Computed values

We ran r2SCAN+U with the gap of HSE06, with independent particles on A-site-ordered perovskite NdCu3Fe4O12 and found that its Im(ñ) of the film at 365 nm is 0.82 and its real part of the film's complex refractive index at 365 nm is 2.17.